First-principles data

Q: What does r²SCAN give for Ba4O3 (space group P-43m)?
A: The calculated band-gap energy is 0.31 eV.

Q: What does RPA@r2SCAN give for cubic WNb (space group Fd-3m)?
A: The enthalpy of formation is -0.06 eV atom⁻¹.

Task: estimate the GGA-PBEsol result for MgHg5Se4Te2 (space group P3m1) (+2% biaxial strain in the (0001) plane, other dimensions held).
Answer: lowest optical-branch frequency at the BZ center (negative for an imaginary mode) 15.71 cm^-1

Task: estimate the SCAN+rVV10 result for tetragonal AlW4Ge (space group I422) (on the lattice of Ta4AlGe).
Answer: DOS within ~0.2 eV of EF 0.699 states/eV per atom